Simulation summary

When YHfZn2 in P4/mmm is calculated with MS-B86bl, the E<sub>form</sub> is -0.3 eV/atom.
When Ni<sub>3</sub>SbSn<sub>2</sub> in P6/mmm is calculated with rSCAN (remark: doubtful: it includes the strain energy of another functional's geometry), the E<sub>form</sub> is -0.1 eV/atom.
When CdIn5 in P4/mmm is calculated with MS2 (remark: doubtful: it includes the strain energy of another functional's geometry), the E<sub>form</sub> is 0.0 eV/atom.
When ScTiRh<sub>4</sub>Ge<sub>4</sub> in Cmmm is calculated with r²SCAN+SOC (remark: doubtful: it includes the strain energy of another functional's geometry), the E<sub>form</sub> is -0.6 eV/atom.